## Ce4Li2N4S3 (I4/mmm, tetragonal)
HSE06 hybrid DFT results
computed band gap: 2.20 eV

## F12O3Sb2Sn2 (R-3c, rhombohedral)
HSE06+D3 results
computed band gap: 4.13 eV

## Bi2ILuO4 (P4/mmm, tetragonal)
HSE06 hybrid DFT results
computed band gap: 2.22 eV

## GeNa2O6Te (R3, rhombohedral)
HSE06 hybrid DFT results
computed band gap: 4.94 eV